DFT results

At the PET-MAD-S 1.6 (machine-learned potential) level, Tl2Ga2Se3S (Fmm2, #42) shows a ΔE_f of -0.71 eV atom⁻¹.
According to PBEsol, CsTcBr6 (R-3m, #166) has a ΔE_f of -0.82 eV atom⁻¹.
According to r2SCAN, LiClF6 (R-3) has a ΔE_f of -1.15 eV atom⁻¹.
According to vdW-DF3-opt1, MgIn2SnN4 (Pmm2) (remark: doubtful: it includes the strain energy of another functional's geometry) has a ΔE_f of -0.19 eV atom⁻¹.
According to PBEsol, La2MnCuSi4 (Amm2, #38) has a ΔE_f of -0.61 eV atom⁻¹.
According to r2SCAN, NbGe2 (Pnma) has a ΔE_f of -0.25 eV atom⁻¹. Measurements on NbGe2 (P6222) find a formation enthalpy of -20.8 kcal/mol (298 K).
At the WC level, Cs2LiCoC6N6 (Fm-3m, #225) (remark: doubtful: it includes the strain energy of another functional's geometry) shows a ΔE_f of -0.17 eV atom⁻¹.
According to PBEsol, FeCo4Ga5 (P4/mmm, #123) has a ΔE_f of -0.31 eV atom⁻¹.